Simulation summary

| formula | method | remark | result |
|---|---|---|---|
| AlB2(10-11)/InP(111)A, fit 4 | r2SCAN+rVV10 with HSE06 band edges | this method failed a lab check: a barrier's change between two metals on one substrate | Ec − EF at the interface 0.536 eV; EF − Ev at the interface 0.846 eV |
| Mo2GaC(10-10)/BaS(100) | r2SCAN+rVV10 with HSE06 band edges | this method failed a lab check: a barrier's change between two metals on one substrate | Ec − EF at the interface 0.792 eV; EF − Ev at the interface 2.27 eV |
| HoRh(100)/AgCd2GaS4(100) | r2SCAN+rVV10 with HSE06 band edges | this method failed a lab check: a barrier's change between two metals on one substrate; 4f levels left out | Ec − EF at the interface 0.332 eV; EF − Ev at the interface 1.89 eV |
| Cu(111)/BeO2H2(101) | r2SCAN+rVV10 with HSE06 band edges | this method failed a lab check: a barrier's change between two metals on one substrate | Ec − EF at the interface 2.49 eV; EF − Ev at the interface 5.11 eV |
| Fm-3m Pt(110) on Fd-3m CoAl2O4(110), fit 2 | r2SCAN+rVV10 with HSE06 band edges | this method failed a lab check: a barrier's change between two metals on one substrate | Ec − EF at the interface 3.21 eV; EF − Ev at the interface 1.87 eV |
| MgPd(110)/SrSiO3(100), fit 3 | r2SCAN+rVV10 with HSE06 band edges | this method failed a lab check: a barrier's change between two metals on one substrate | Ec − EF at the interface 2.14 eV; EF − Ev at the interface 4.32 eV |
| KCl(001) (rock salt structure)–TiAl(101) interface | r2SCAN+rVV10 with HSE06 band edges | - | Ec − EF at the interface 1.78 eV |
| CoSi2(111)/SnO2(100) | r2SCAN+rVV10 with HSE06 band edges | this method failed a lab check: a barrier's change between two metals on one substrate | Ec − EF at the interface 0.00736 eV; EF − Ev at the interface 2.85 eV |
| Fm-3m Al(100) on P-3m1 SrMg2N2(10-11) | r2SCAN+rVV10 with HSE06 band edges | this method failed a lab check: a barrier's change between two metals on one substrate | Ec − EF at the interface 1.86 eV; EF − Ev at the interface 1.08 eV |
| monolayer HfS2 on Pt3Sn(111) | r2SCAN+rVV10 with HSE06 band edges | this method failed a lab check: a barrier's change between two contacts, against spectra | Ec − EF at the interface 0.467 eV; EF − Ev at the interface 1.59 eV |
| NiSi2/ZnSe(001) interface | r2SCAN with HSE06 band edges | this method failed a lab check: a barrier's change between two contacts on one III–V crystal; this method failed a lab check: a barrier's change between two nitrides or other such compounds on Si or Ge | Ec − EF at the interface 0.861 eV; EF − Ev at the interface 1.43 eV |
| HfH2(101)/cubic C(100) | r2SCAN+rVV10 with HSE06 band edges | this method failed a lab check: a barrier's change between two metals on one substrate | Ec − EF at the interface 4.54 eV; EF − Ev at the interface 0.769 eV |